We ran HSE06 on WTe3O12 (space group P-1, #2) and found that its calculated bandgap is 3.5 eV.